Crystal, Symmetry, Theory, Remark, Onset of direct absorption at 1 per μm [eV], Calculated onset above band gap [eV], Onset of direct absorption at 10 per μm [eV], Direct absorption at 589 nm [per μm], Efficiency of an ideal solar cell 0.5 μm thick by direct absorption [%]
C3HF6KO4S2, C2/c, r2SCAN+rVV10 shifted to the HSE06 gap, -, 6.65, 0.07, 6.69, 0.00, 0.0
Ba2Gd(BO3)2Cl, P21/m, r2SCAN shifted to the HSE06 gap, -, 6.08, 0.32, 6.92, 0.00, 0.0
K2NaDyF6, I4/m, r2SCAN shifted to the HSE06 gap, 4f levels left out, 8.86, 0.01, 9.68, 0.00, 0.0
RbNaSb₂O₄, C2, r2SCAN shifted to the HSE06 gap, -, 3.45, 0.17, 4.54, 0.00, 1.3
MgMnInO4, P4122, r2SCAN+U shifted to the HSE06 gap, -, 3.03, 0.14, 4.92, 0.00, 2.9
LiMgBr₃, C2/m, r2SCAN+rVV10 shifted to the HSE06 gap, -, 5.62, 0.05, 6.44, 0.00, 0.0
Ba₂Cu₂Te₄O₁₁Br₂, P1̄, r2SCAN shifted to the HSE06 gap, -, 3.21, 0.22, 3.53, 0.00, 3.2
KErSnI₆, P312, r2SCAN+rVV10 shifted to the HSE06 gap, 4f levels left out, 3.63, 0.00, 3.67, 0.00, 0.8